Simulation summary

## Sr3Ga3SbSi2O14 in P321, Mn on Ga's site, in the growth that favours it most
r2SCAN with HSE06 band edges results
remark: further charges may be stable
ΔHf (EF = E_VBM + Eg/2): 0.31 eV

## PtAg2Au in C2/m, Mössbauer signal from 197Au nuclei
DFT (r2SCAN) results
ΔEQ(Au): 1.44 mm/s
principal component of the electric field gradient at the gold site: 12.6 ×10²¹ V/m²
gold electric field gradient (EFG) asymmetry parameter: 0.69

## Ba2YScS5 in Cmc21, electrons
r2SCAN + SOC results
thermopower at 300 K for a doping level of 1e+21 cm⁻³: -29 uV/K

## CaSc2O4 in Fd-3m, Co at the Sc position (CoSc), in the growth that favours it most
r2SCAN with HSE06 band edges results
remark: further charges may be stable
defect formation energy ΔHD,q (q = +3, EF = EV): -0.94 eV

## ordered CdTe0.5Se0.5 in P3m1
r2SCAN+rVV10 results
root-mean-square displacement of cadmium along the c axis at 298 K: 0.162 Å
rms vibrational amplitude of cadmium in a direction perpendicular to c at 298 K: 0.158 Å
root-mean-square displacement of tellurium along the c axis at 298 K: 0.138 Å
rms vibrational amplitude of tellurium in a direction perpendicular to c at 298 K: 0.149 Å
root-mean-square displacement of selenium along the c axis at 298 K: 0.142 Å
rms vibrational amplitude of selenium in a direction perpendicular to c at 298 K: 0.130 Å

## SrPt4Sn12 in Im-3
DFT (r2SCAN) results
principal component of the electric field gradient at the platinum site: 4.70 ×10²¹ V/m²
platinum electric field gradient (EFG) asymmetry parameter: 0.00

## Zn2SnGeAs4 in I-4
DFT (r2SCAN) results
polaronic hole mass: 0.37 m_0

## HgZnNiF6 in P-31c
r2SCAN+U results
principal component of the electric field gradient at the nickel site: 0.134 ×10²¹ V/m²
Ni quadrupolar coupling constant CQ (absolute value): 0.525 MHz
highest-frequency Ni NQR line: 0.263 MHz